Computed values

HSE06 on r2SCAN geometries gives an In atom (bonded to 5 O and 1 H; to 5 O without the defect; 1.93 Å from the defect) at an O vacancy holding one H (charge +1; as H on metal; the missing O was bonded to 1 In and 3 Zn; nearest metals Zn at 2.0 Å, Zn at 2.1 Å, Zn at 2.4 Å, In at 2.5 Å and In at 3.0 Å) in amorphous In-Ga-Zn-O (In:Ga:Zn = 3:1:1) (remark: such values missed their lab check, which had only other elements; a learned potential made the glass) a ¹¹⁵In NQCC (C_Q) of 273 MHz.